Simulation summary

Task: estimate the DFT-r2SCAN result for a (321)-oriented surface of A15 Ti3Ir.
Answer: surface energy σ 2.14 J/m2

Task: estimate the DFT-HSE06 result for Sb2Te2S in R-3m, #166.
Answer: computed band gap 0.46 eV

Task: estimate the DFT-HSE06 result for Lu4N2S3 in C2/m, #12.
Answer: computed band gap 2.39 eV

Task: estimate the DFT-HSE06 result for GeSiS4 in I-4, #82.
Answer: total magnetic moment per atom 0.00 μ_B/atom

Q: What does DFT-r2SCAN give for LiCaBi in Pnma, #62?
A: The shear modulus is 26 GPa and the tensile modulus is 62 GPa.

Task: estimate the r2SCAN+rVV10 result for Sr2IrZn in Amm2.
Answer: shear modulus 22 GPa and tensile modulus 57 GPa

Task: estimate the r2SCAN+rVV10 result for a (102)-oriented surface of Ga4SbP3 in I-42m, #121.
Answer: surface energy σ 0.89 J/m2

Q: What does DFT-r2SCAN give for CaBi2Ta2O9 in Cmc21?
A: The self-trapped hole level depth is 1.34 eV and the self-trapping energy EST of a hole is 0.525 eV.